Computed values

Compound, Symmetry, System, Functional, Absorption coefficient at 193 nm [per μm], Theoretical maximum solar cell efficiency for a film 500 nm thick [%], IPA optical dielectric constant, Abbe coefficient
LuMgFeO4, R3m, "gap: HSE06, wavelength: 193, thickness: 500", r2SCAN+U with independent particles and HSE06's gap, 39.08, 4.2, 3.89, 16.1